Simulation summary

an isolated pair of neutral Os and Tl atoms, lowest electronic state found, classical scattering by the repulsive part of the potential, Os striking Tl at rest, by laboratory energy by scalar-relativistic r2SCAN (remark: not checked against measurements) => S_n(E = 193 eV) 572 eV Å², S_n(E = 579 eV) 1130 eV Å², S_n(E = 1931 eV) 2230 eV Å², S_n(E = 5792 eV) 3910 eV Å²